Computed values

HFeOSe (Pm, no. 6) was studied in DFT-r2SCAN (remark: doubtful), where its spin polarisation near the Fermi level equals 13.39 %.